| compound | case | theory | remark | zero-point energy of the transition state minus that of the reactant state, with hydrogen [eV] | zero-point correction to the forward migration or reaction barrier for ²H [eV] | zero-point energy correction to the reverse barrier for hydrogen [eV] | ΔZPE of the reverse barrier with deuterium [eV] | ZPE correction to the reaction energy (H) [eV] | reaction-energy shift from zero-point motion for ²H [eV] |
|---|---|---|---|---|---|---|---|---|---|
| missing O atom near the interface of amorphous Al2O3 with amorphous InGaZn4O7 | 1.4 Å into the amorphous InGaZn4O7 from interface 2, total charge +2, reaction: H in the O vacancy + H on a nearby anion → the vacancy + H2 | r2SCAN | one path at one site in one model; only H's modes are counted; not checked against measurements | -0.160 | -0.113 | -0.049 | -0.035 | -0.111 | -0.078 |
| missing O atom near the interface of amorphous HfO2 with amorphous InGaZn4O7 | 0.2 Å into the amorphous HfO2 from interface 1, total charge 0, reaction: the O vacancy + H2 → 2 H on its cations | r2SCAN | one path at one site in one model; more than one step, with one saddle converged; only H's modes are counted; not checked against measurements | -0.001 | -0.001 | 0.047 | 0.033 | -0.048 | -0.034 |
| Si2=N• dangling bond near the Si3N4/polar GaN interfaces | 3.3 Å into the amorphous Si3N4 from interface 2, the N face, (000-1), of GaN against Si3N4, total charge 0, reaction: N• + H2 → N-H + H | r2SCAN | one path at one site in one model; the released atom ends up bonded, not free; more than one step, with one saddle converged; only H's modes are counted; not checked against measurements | -0.078 | -0.055 | -0.296 | -0.210 | 0.218 | 0.154 |
| •C≡Si3 defect near the interface of SiO2 on polar-face 4H-SiC in model 4 | 0.8 Å into the 4H-SiC from interface 2, the C face, (000-1), of 4H-SiC against SiO2, total charge 0, reaction: C• + H2 → C-H + H | r2SCAN | one path at one site in one model; the products have a lower arrangement; only H's modes are counted; the same calculation in HSE06 missed its lab check | -0.131 | -0.093 | -0.088 | -0.062 | -0.043 | -0.031 |
| Si dangling bond (two O neighbors and one Si neighbor) near the interface between SiO2 and Si0.75Ge0.25(110) pseudomorphically strained to Si | 1.4 Å into the amorphous SiO2 from interface 1, total charge 0, reaction: Si-H → bare Si + H on a nearby anion | r2SCAN | one path at one site in one model; only H's modes are counted; the same calculation in HSE06 missed its lab check | -0.080 | -0.057 | -0.163 | -0.115 | 0.083 | 0.059 |
| a Si dangling bond (backed by three Si) near the interface of Si2N2O on Si(001) | 1.0 Å into the Si from interface 2, total charge +1, reaction: Si-H → bare Si + H in a nearby bond | r2SCAN | one path at one site in one model; the products have a lower arrangement; only H's modes are counted; the same calculation in HSE06 missed its lab check | -0.069 | -0.049 | -0.054 | -0.038 | -0.015 | -0.011 |
| defect-free O site near the all-amorphous interface of HfO2 on InGaZnO4 | 0.8 Å into the amorphous HfO2 from interface 1, total charge +1, reaction: O-H → H on another O, sought towards the channel's middle | r2SCAN | one path at one site in one model; the products have a lower arrangement; only H's modes are counted; not checked against measurements | -0.133 | -0.094 | -0.144 | -0.102 | 0.012 | 0.008 |
| Si3≡Si• dangling bond near the HfO2/Si(001) interface | 0.6 Å into the Si from interface 1, the upper (001) face of Si against HfO2, total charge 0, reaction: Si-H → bare Si + H in a nearby bond | r2SCAN | one path at one site in one model; the products have a lower arrangement; only H's modes are counted; the same calculation in HSE06 missed its lab check | -0.073 | -0.052 | -0.051 | -0.036 | -0.022 | -0.016 |
| a regular Ga-O bond near the interface of amorphous HfO2 on amorphous InGa3Zn2O8 | 1.6 Å into the amorphous InGa3Zn2O8 from interface 2, total charge 0, reaction: Ga-O + H2O → Ga-OH + H-O | r2SCAN | one path at one site in one model; only H's modes are counted, with one too many at the saddle; not checked against measurements | 0.010 | 0.007 | 0.047 | 0.033 | -0.037 | -0.026 |
| N(Al)2(Ga) dangling-bond defect near the interfaces of Si3N4 with the polar faces of Al0.25Ga0.75N | 0.8 Å into the Al0.25Ga0.75N from interface 2, the N face, (000-1), of Al0.25Ga0.75N against Si3N4, total charge +1, reaction: N-H + H on an anion → bare N + H2 | r2SCAN | one path at one site in one model; only H's modes are counted; not checked against measurements | -0.293 | -0.207 | -0.065 | -0.046 | -0.228 | -0.161 |
| defect-free O site near the all-amorphous interface of Al2O3 on InGaZnO4 | 2.0 Å into the amorphous Al2O3 from interface 2, total charge +1, reaction: O-H → H on another O, sought towards the channel's middle | r2SCAN | one path at one site in one model; only H's modes are counted; not checked against measurements | -0.140 | -0.099 | -0.141 | -0.100 | 0.001 | 0.001 |
| N vacancy near the SiO2/polar-Al0.25Ga0.75N interfaces | 1.3 Å into the Al0.25Ga0.75N from interface 1, the metal face, (0001), of Al0.25Ga0.75N against SiO2, total charge +1, reaction: the N vacancy + H2 → 2 H on its cations | r2SCAN | one path at one site in one model; only H's modes are counted; not checked against measurements | -0.006 | -0.004 | -0.012 | -0.008 | 0.006 | 0.004 |
| SiO2 on (001) silicon (model 2) | Si dangling bond (backed by three Si, a model of the Pb1 centre) near the interface, 1.1 Å into the Si from interface 2, total charge -1, reaction: Si-H → H in one of that atom's back bonds | r2SCAN | one path at one site in one model; the bonds that change differ from those named; only H's modes are counted; the same calculation in HSE06 missed its lab check | -0.060 | -0.042 | -0.077 | -0.055 | 0.017 | 0.012 |
| regular O atom near the interface of HfO2/SiO2 on Si(001) | 2.2 Å into the amorphous SiO2 from interface 4, the lower (001) face of Si against SiO2, total charge +1, reaction: H in a bond of the channel → H on the interface's O | r2SCAN | one path at one site in one model; only H's modes are counted; not checked against measurements | -0.093 | -0.066 | -0.195 | -0.138 | 0.102 | 0.072 |
| missing O atom near the interface of amorphous ZrO2 with amorphous SiO2 | 0.3 Å into the amorphous ZrO2 from interface 1, total charge 0, reaction: the O vacancy + H2 → 2 H on its cations | r2SCAN | one path at one site in one model; the H2 is bound to the site; may include a change elsewhere in the stack; the reactants have a lower arrangement; only H's modes are counted; not checked against measurements | -0.081 | -0.057 | -0.069 | -0.049 | -0.012 | -0.009 |
| V_N near the Al2O3/GaN(0001) interface | 6.2 Å into the GaN from interface 2, the N face, (000-1), of GaN against Al2O3, total charge +1, reaction: the N vacancy + H2 → 2 H on its cations | r2SCAN | one path at one site in one model; only H's modes are counted; not checked against measurements | -0.088 | -0.063 | -0.024 | -0.017 | -0.064 | -0.045 |
| host-network oxygen near the interface of a-InGaZnO4 covered by a-SiO2 (model 2) | 2.3 Å into the amorphous InGaZnO4 from interface 1, total charge +1, reaction: O-H → H on another O, sought towards the channel's middle | r2SCAN | one path at one site in one model; only H's modes are counted; not checked against measurements | -0.137 | -0.097 | -0.144 | -0.102 | 0.007 | 0.005 |
| missing O atom near the interface of amorphous Al2O3 with amorphous SiO2 | 0.5 Å into the amorphous SiO2 from interface 1, total charge +1, reaction: H in the O vacancy → the vacancy + H on a nearby anion | r2SCAN | one path at one site in one model; more than one step, with one saddle converged; the products have a lower arrangement; only H's modes are counted; not checked against measurements | -0.055 | -0.039 | -0.146 | -0.103 | 0.091 | 0.065 |
| Si DB with N_2O backbonding near the Si4O5N2/Si(001) interface | 4.1 Å into the amorphous Si4O5N2 from interface 1, total charge 0, reaction: Si-H + HF → Si-F + H2 | r2SCAN | one path at one site in one model; an end point may not be fully relaxed; more than one step, with one saddle converged; the products have a lower arrangement; only H's modes are counted; not checked against measurements | -0.111 | -0.078 | 0.062 | 0.044 | -0.172 | -0.122 |
| non-defective O site near the a-Al2O3/In2O3(001) (bixbyite) interface | 1.1 Å into the amorphous Al2O3 from interface 2, total charge +1, reaction: O-H → H on another O, sought towards the channel's middle | r2SCAN | one path at one site in one model; only H's modes are counted; not checked against measurements | -0.142 | -0.101 | -0.136 | -0.096 | -0.007 | -0.005 |
| missing O atom near the interface of amorphous HfO2 with amorphous In3GaZn2O8 | 2.9 Å into the amorphous In3GaZn2O8 from interface 1, total charge +2, reaction: H in the O vacancy + H on a nearby anion → the vacancy + H2 | r2SCAN | one path at one site in one model; an end point may not be fully relaxed; more than one step, with one saddle converged; only H's modes are counted; not checked against measurements | -0.127 | -0.090 | -0.087 | -0.062 | -0.039 | -0.028 |
| As_2O≡Ga• near Al2O3 on cation-terminated In0.5Ga0.5As(001) | 0.5 Å into the In0.5Ga0.5As from interface 2, the lower cation-terminated (001) face of In0.5Ga0.5As against Al2O3, total charge 0, reaction: Ga• + NH3 → Ga-NH2 + H | r2SCAN | one path at one site in one model; the released atom ends up bonded, not free; only H's modes are counted; not checked against measurements | -0.160 | -0.113 | -0.137 | -0.097 | -0.023 | -0.016 |
| an O dangling bond (backed by two Hf) near the interface of amorphous HfO2 on monolayer WSe2 | 1.5 Å into the amorphous HfO2 from interface 1, total charge 0, reaction: O-H + H′2 → O-H′ + HH′ | r2SCAN+rVV10 | one path at one site in one model; only H's modes are counted; not checked against measurements | -0.137 | -0.097 | -0.115 | -0.081 | -0.023 | -0.016 |
| V_O near the interfaces of a Hf0.5Zr0.5O2/SiO2 bilayer on Si(001) | 0.1 Å into the amorphous SiO2 from interface 2, the first interface of SiO2 with Hf0.5Zr0.5O2, total charge 0, reaction: the O vacancy + H2 → 2 H on its cations | r2SCAN | one path at one site in one model; only H's modes are counted; not checked against measurements | -0.048 | -0.034 | -0.037 | -0.026 | -0.011 | -0.008 |
| a regular Zn-O bond near the interface of amorphous Al2O3 on amorphous InGa3Zn2O8 | 1.6 Å into the amorphous InGa3Zn2O8 from interface 1, total charge 0, reaction: Zn-O + H2 → Zn-H + H-O | r2SCAN | one path at one site in one model; only H's modes are counted; not checked against measurements | -0.051 | -0.036 | -0.102 | -0.072 | 0.052 | 0.037 |
| near-interface V_O, monoclinic HfO2(001) on amorphous SiO2 | 0.8 Å into the monoclinic HfO2 from interface 2, total charge +1, reaction: H in the O vacancy → the vacancy + H on a nearby anion | r2SCAN | one path at one site in one model; only H's modes are counted; not checked against measurements | -0.060 | -0.042 | -0.168 | -0.119 | 0.108 | 0.076 |
| V_O near the Al2O3/Ge(001) interface | 0.4 Å into the amorphous Al2O3 from interface 1, the upper (001) face of Ge against Al2O3, total charge +1, reaction: H in the O vacancy → the vacancy + H on a nearby anion | r2SCAN | one path at one site in one model; an end point may not be fully relaxed; may include a change elsewhere in the stack; the products have a lower arrangement; only H's modes are counted, with one too many at the saddle; not checked against measurements | 0.090 | 0.064 | -0.006 | -0.004 | 0.096 | 0.068 |
| an O vacancy near the interface of orthorhombic Hf0.5Zr0.5O2(100) on amorphous Al2O3 | 0.7 Å into the amorphous Al2O3 from interface 1, total charge +2, reaction: H in the O vacancy + H on a nearby anion → the vacancy + H2 | r2SCAN | one path at one site in one model; the reactants have a lower arrangement; only H's modes are counted; not checked against measurements | -0.120 | -0.085 | -0.028 | -0.020 | -0.092 | -0.065 |
| missing O atom near the interface of amorphous Hf0.5Zr0.5O2 with amorphous SiO2 | 1.2 Å into the amorphous Hf0.5Zr0.5O2 from interface 1, total charge +1, reaction: H in the O vacancy → the vacancy + H on a nearby anion | r2SCAN | one path at one site in one model; only H's modes are counted; not checked against measurements | 0.028 | 0.020 | -0.074 | -0.053 | 0.102 | 0.072 |
| Si dangling bond bonded to two Si atoms and one Ge atom near the interface of a HfO2/SiO2 gate stack on strained Si0.75Ge0.25(001), Si0.75Ge0.25 at the in-plane lattice constant of Si | 0.4 Å into the Si0.75Ge0.25 from interface 1, the upper (001) face of Si0.75Ge0.25 against SiO2, total charge +1, reaction: Si-H + H in a bond of the channel → bare Si + H2 | r2SCAN | one path at one site in one model; the reactants have a lower arrangement; only H's modes are counted; the same calculation in HSE06 missed its lab check | -0.058 | -0.041 | -0.005 | -0.004 | -0.053 | -0.038 |
| interfacial Ge dangling bond (Si₂Ge back-bonds) at SiO2 on unstrained Si0.5Ge0.5(001) | 0.9 Å into the Si0.5Ge0.5 from interface 1, total charge +1, reaction: Ge-H + H in a bond of the channel → bare Ge + H2 | r2SCAN | one path at one site in one model; only H's modes are counted; the same calculation in HSE06 missed its lab check | -0.129 | -0.091 | -0.090 | -0.064 | -0.039 | -0.028 |
| a regular Al-O bond near the interface of amorphous ZrO2 on amorphous Al2O3 | 1.0 Å into the amorphous Al2O3 from interface 1, total charge 0, reaction: among the atoms of Al-O + HF, a step that breaks Zr-F, Zr-F, O-Al, O-H and Al-O and forms O-H, Al-F and Al-F | r2SCAN | one path at one site in one model; a more direct path may be much lower; an end point may not be fully relaxed; only H's modes are counted, with one too many at the saddle; not checked against measurements | 0.019 | 0.013 | 0.008 | 0.006 | 0.011 | 0.008 |